{"compound": "zinc-blende InSb", "space_group": "F-43m", "system": "Sr on In's site", "method": "r2SCAN+rVV10", "r_min(Sr–Sb), charge state q = +1 [Å]": 3.16, "off-center displacement of Sr (charge state +1) [Å]": 1.48, "r_min(Sr–Sb), charge state q = -1 [Å]": 3.11, "off-center displacement of Sr (charge state -1) [Å]": 2.27}